Simulation summary

ZrNb3Sn2C2 [P3m1], wavelength: 450, thickness: 10 by PBEsol, from the optical spectrum → Drude plasma energy ħω_p 4.81 eV
Lu3C4I2 [C2/m] by r²SCAN+rVV10, from the optical spectrum → Drude plasma energy ħω_p 2.99 eV